Simulation summary

Within DFT-PBEsol, V4NO (I4_1md) (in the Ti4NO lattice) is found to have a near-Fermi-level density of states (DOS, window half-width ≈ 0.4 eV) of 1.008 states/eV per atom. Within WC, Ga3Hf5 (P6_3/mcm) is found to have a near-Fermi-level density of states (DOS, window half-width ≈ 0.4 eV) of 0.751 states/eV per atom. AlIn3B8 (P6/mmm) was studied in DFT-r2SCAN, where its near-Fermi-level density of states (DOS, window half-width ≈ 0.4 eV) equals 0.262 states/eV per atom. Within HSEsol, Rh3Ni3Ag2Al8 (P4/mmm) (on the lattice of Rh3Ni3Cu2Al8) is found to have a near-Fermi-level density of states (DOS, window half-width ≈ 0.4 eV) of 0.276 states/eV per atom. Within rVV10, GaB2N3 (P-6m2) (in the AlB2N3 lattice) is found to have a near-Fermi-level density of states (DOS, window half-width ≈ 0.4 eV) of 0.241 states/eV per atom. PtFeBaO6 (P-31c) (in the BaRuPtO6 lattice) was studied in DFT-PBEsol, where its near-Fermi-level density of states (DOS, window half-width ≈ 0.4 eV) equals 0.505 states/eV per atom, its spin polarisation of the electronic states near the Fermi level equals 25.16 % and its largest atomic spin magnetic moment equals 1.957 μB. Within DFT-PBEsol, Bi8PdZnRh2 (Pmmm) is found to have a near-Fermi-level density of states (DOS, window half-width ≈ 0.4 eV) of 0.404 states/eV per atom and an energy relative to the I4/mmm ordering of 3.704 meV/atom. AlCo3Mn2 (P-3m1) was studied in DFT-r2SCAN, where its near-Fermi-level density of states (DOS, window half-width ≈ 0.4 eV) equals 0.639 states/eV per atom, its spin polarisation of the electronic states near the Fermi level equals 54.52 % and its largest atomic spin magnetic moment equals 2.858 μB. Within BEEF-vdW, TaNb11 (Immm) is found to have a near-Fermi-level density of states (DOS, window half-width ≈ 0.4 eV) of 1.460 states/eV per atom. GaAlAg6Mg8 (I4/mmm) was studied in DFT-r2SCAN, where its near-Fermi-level density of states (DOS, window half-width ≈ 0.4 eV) equals 0.282 states/eV per atom. Ta2Ag9Ni (P4/mmm) was studied in HISS, where its near-Fermi-level density of states (DOS, window half-width ≈ 0.4 eV) equals 0.352 states/eV per atom and its spin polarisation of the electronic states near the Fermi level equals -8.77 %. Within DFT (LDA), RhIrSrO6 (P312) is found to have a near-Fermi-level density of states (DOS, window half-width ≈ 0.4 eV) of 0.733 states/eV per atom, a spin polarisation of the electronic states near the Fermi level of 7.00 % and a largest atomic spin magnetic moment of 0.566 μB. B7N5P2 (R3m) (biaxially strained by +1.5% in the (11-20) plane) was studied in WC, where its near-Fermi-level density of states (DOS, window half-width ≈ 0.4 eV) equals 0.056 states/eV per atom. CuLaSb (P6_3/mmc) was studied in BEEF-vdW, where its near-Fermi-level density of states (DOS, window half-width ≈ 0.4 eV) equals 0.244 states/eV per atom. TaNbAu6Zn4 (P4/mmm) (at 15 GPa) was studied in DFT-r2SCAN, where its near-Fermi-level density of states (DOS, window half-width ≈ 0.4 eV) equals 0.372 states/eV per atom. Within DFT-PBEsol, Bi3Ca7O2 (I4/mmm) is found to have a near-Fermi-level density of states (DOS, window half-width ≈ 0.4 eV) of 0.427 states/eV per atom, a GH of 23.34 GPa, an isotropic Young's modulus in the Voigt–Reuss–Hill (VRH) scheme of 59.47 GPa, a c11 of 89.09 GPa, a c12 of 34.44 GPa and a c13 of 35.94 GPa. Within DFT-r2SCAN, MoW4TaAs6 (P3m1) is found to have a near-Fermi-level density of states (DOS, window half-width ≈ 0.4 eV) of 0.957 states/eV per atom. Ti6O (P-31c) (biaxially strained by -1% in the (0001) plane) was studied in DFT-PBEsol, where its near-Fermi-level density of states (DOS, window half-width ≈ 0.4 eV) equals 0.820 states/eV per atom, its energy relative to the unstrained structure equals 2.791 meV/atom and its direction-averaged in-plane stress σip (positive for tension) equals -2.921 GPa. VNbMn2O8 (P2/m) was studied in DFT-PBEsol, where its near-Fermi-level density of states (DOS, window half-width ≈ 0.4 eV) equals 0.486 states/eV per atom, its spin polarisation of the electronic states near the Fermi level equals -23.82 % and its largest atomic spin magnetic moment equals 2.703 μB. Within PBEsol+SOC, V2NiS4 (C2/m) (in the NiAl2S4 lattice) is found to have a near-Fermi-level density of states (DOS, window half-width ≈ 0.4 eV) of 0.851 states/eV per atom, a largest atomic spin magnetic moment of 0.104 μB and a magnitude of the largest atomic orbital magnetic moment of 0.007 μB. Sr2Ca2Ga3GeN4 (Pm) was studied in DFT (LDA), where its near-Fermi-level density of states (DOS, window half-width ≈ 0.4 eV) equals 0.172 states/eV per atom. Within LDA+SOC, Zr2FeIn3 (P63/mmc) (on the lattice of Zr2FeAl3) is found to have a near-Fermi-level density of states (DOS, window half-width ≈ 0.4 eV) of 0.839 states/eV per atom and a magnitude of the largest atomic orbital magnetic moment of 0.006 μB. Cu2SrO3 (Pmmn) (pressurized to 5 GPa) was studied in DFT-r2SCAN, where its near-Fermi-level density of states (DOS, window half-width ≈ 0.4 eV) equals 0.293 states/eV per atom. Within SG4, Cd2PtPd2Se8 (C2/m) is found to have a near-Fermi-level density of states (DOS, window half-width ≈ 0.4 eV) of 0.339 states/eV per atom.